compound; space group; system; functional; remark; result
alpha-aluminium oxide; #167; As substitutional on Al, M_tot = 1 μ_B at q = -1, M_tot = 0 μ_B at q = -2; DFT-r2SCAN; such values missed their lab check; PL band width W(0 K) for hole capture by the -2 state 0.67 eV
baddeleyite (zirconium oxide); -; C substitutional on O, on O bonded to 3 Zr at 2.09 Å on average, magnetization 0 μB per cell at charge +4 and 1 μB per cell at charge +3; DFT-HSE06; "it has rearranged away from the named sites; the host also self-traps holes; such values missed their lab check"; PL band width W(0 K) for hole capture by the +3 state 0.58 eV